PBE+D3(BJ) gives 1T-HfSe2 [P-3m1] a unit cell dimension a of 3.717 angstrom, a lattice parameter c of 6.065 angstrom, a density of 7.699 g/cm3, a mean nearest-neighbour (NN) spacing of 2.669 angstrom and a smallest separation between any hafnium atom and another atom of 2.669 angstrom. Measurements on it find a = 3.748, c = 6.159 Å (octahedral coordination) and a density of 7.46 g/cm³.
PBE+U gives LiBaV₂F₁₁ [I4/m, #87] a unit cell dimension a of 8.029 angstrom and a lattice parameter c of 11.06 angstrom.
DFT-PBEsol predicts that PbSi₇C₈ [P3m1, #156] (P = 10 GPa) has a unit cell dimension a of 3.100 angstrom, a lattice parameter c of 20.52 angstrom, a density of 4.860 g/cm3, a mean nearest-neighbour (NN) spacing of 1.872 angstrom, a smallest first-neighbour distance of lead of 2.093 angstrom and a first-shell Pb bond distance (max.) of 2.236 angstrom.
DFT-PBEsol gives ScNb₃ [P2/m, #10] (-1% [100] uniaxial strain) a unit cell dimension a of 2.816 angstrom, a b of 4.678 angstrom, a lattice parameter c of 5.629 angstrom, a density of 7.341 g/cm3, a mean nearest-neighbour (NN) spacing of 2.814 angstrom and a smallest first-neighbour distance of niobium of 2.814 angstrom.
DFT-PBEsol predicts that HfZr₂GeO₈ [I4̄, #82] (ε_biax = +0.5% in the (001) plane) has a unit cell dimension a of 5.017 angstrom, a lattice parameter c of 10.38 angstrom, a density of 7.140 g/cm3, a mean nearest-neighbour (NN) spacing of 1.947 angstrom, a smallest first-neighbour distance of zirconium of 2.045 angstrom and a first-shell Zr bond distance (max.) of 2.235 angstrom.
DFT-PBE gives Nd₃MnGa₁₀ [Pmmm, #47] a unit cell dimension a of 4.242 angstrom, a b of 4.274 angstrom and a lattice parameter c of 15.81 angstrom.
PBE+U gives Eu5Ru3Al2 [I213] a unit cell dimension a of 10.06 angstrom.
rev-vdW-DF2 predicts that Mo₂S₃Te [P3m1, #156] has a unit cell dimension a of 3.257 angstrom, a lattice parameter c of 25.47 angstrom, a density of 5.899 g/cm3 and a mean nearest-neighbour (NN) spacing of 2.470 angstrom.
DFT-PBEsol gives TaNiSi₂ [I4/mmm, #139] (P = 2.5 GPa) a unit cell dimension a of 3.619 angstrom, a lattice parameter c of 8.005 angstrom, a density of 9.372 g/cm3, a mean nearest-neighbour (NN) spacing of 2.559 angstrom, a smallest first-neighbour distance of silicon of 2.559 angstrom and a first-shell Si bond distance (max.) of 2.698 angstrom.
DFT-PBEsol gives YGaAl2N4 [P-42m] (+1% uniaxial strain along [001]) a unit cell dimension a of 4.582 angstrom, a lattice parameter c of 4.725 angstrom, a density of 4.495 g/cm3, a mean nearest-neighbour (NN) spacing of 1.971 angstrom, a smallest first-neighbour distance of gallium of 2.002 angstrom and a first-shell Ga bond distance (max.) of 2.002 angstrom.
DFT-PBEsol predicts that K2PdBr3Cl [Amm2] has a unit cell dimension a of 4.242 angstrom, a b of 10.01 angstrom, a lattice parameter c of 10.49 angstrom, a density of 3.427 g/cm3 and a mean nearest-neighbour (NN) spacing of 2.619 angstrom.
DFT-PBEsol gives MgSn₂Cd₂S₅ [Imm2, #44] (ε_biax = -0.8% in the (010) plane) a unit cell dimension a of 3.842 angstrom, a b of 5.559 angstrom, a lattice parameter c of 19.34 angstrom, a density of 5.199 g/cm3, a mean nearest-neighbour (NN) spacing of 2.685 angstrom and a smallest first-neighbour distance of sulfur of 2.564 angstrom.